First-principles data

[hybrid DFT (HSE06)] c-In2O3, complex of Ti substituting for In and an O vacancy defect, at the In site with 6 O neighbors (average distance 2.19 Å), spin moment 1 μB in the +2 charge state and 0 μB in the +1 charge state, with the +1 charge state in a metastable structure (remark: a lower state was found; one charge is never the lowest (negative U); the pair isn't bound at some charges; the host also self-traps holes; from an extrapolated curve; such barriers missed their lab check, and real ones can be far lower): non-radiative hole-capture barrier by Marcus theory, starting from charge state +1 = 1.77 eV
[HISS] monoclinic HfO2 [P21/c], Ti on Hf's site next to interstitial N, net spin 0 μB at charge +3 and 1 μB at charge +2, in a metastable form at charge +3 (remark: such barriers missed their lab check, and real ones can be far lower): Marcus barrier for electron capture in charge state +3 = 1.86 eV